Calculated properties

According to r2SCAN, BaBe(PO₄)F (No. 9) has a longitudinal e_max of 0.62 C/m², a maximum d33 over all directions of 4.2 pC/N, a maximum shear piezoelectric coefficient d of 5.5 pC/N, an abs(dh) of 5.7 pC/N, a highest longitudinal piezoelectric coefficient g of 51.3 mV m/N and a maximum piezoelectric coupling k² for the thickness mode of 3.6 %.
At the r2SCAN and r2SCAN+rVV10 level, Mg₂CdSeS₂ (No. 36) shows a total (electronic + ionic) dielectric constant of 7.3.
According to r2SCAN, Mg₆SiO₈ (No. 225) has a vibrational Helmholtz free energy at 50 K of 81 meV atom⁻¹, a vibrational Helmholtz free energy at 100 K of 81 meV atom⁻¹, a vibrational Helmholtz free energy at 200 K of 77 meV atom⁻¹, a vibrational Helmholtz free energy at 298 K of 68 meV atom⁻¹, a vibrational Helmholtz free energy at 600 K of 5 meV atom⁻¹ and a vibrational Helmholtz free energy at 1000 K of -132 meV atom⁻¹.
At the r2SCAN level, GaAl₃N₄ (No. 8) (remark: signs depend on the cell's orientation) shows a piezoelectric stress constant (e11) of 0.62 C/m², a piezoelectric stress constant (e12) of -0.47 C/m², a piezoelectric stress constant (e13) of 0.00 C/m², a piezoelectric stress constant (e15) of 0.74 C/m², a piezoelectric stress constant (e24) of -0.17 C/m² and a piezoelectric stress constant (e26) of -0.27 C/m².